1. KFeO2 in Cc, (130) surface: DFT-r2SCAN surface energy 0.6 J/m2
2. orthorhombic Bi2TeSe6 in Pnma, orthorhombic: r²SCAN+rVV10 volume 29 Å³/atom
3. TiSnO2 in R-3m: r²SCAN+U+rVV10 calculated band gap 0.0 eV
4. orthorhombic Sr2ScO3 in Immm, orthorhombic: DFT-r2SCAN bulk modulus 97 GPa
5. orthorhombic RuO3 in Cmcm, orthorhombic: r²SCAN+rVV10 formation energy -0.7 eV/atom
6. orthorhombic Cu2WO6 in Pbcn, orthorhombic: DFT-r2SCAN magnetic moment 0.0 μB/atom
7. tetragonal Mo3Ag2Si5 in P4/nmm, tetragonal: DFT-r2SCAN volume 14 Å³/atom
8. triclinic MoTcBr7 in P1, triclinic: r²SCAN+rVV10 largest atomic moment 1.98 μB, magnetisation 0.00 T, lead of parallel spins over the best other order -74 meV per magnetic atom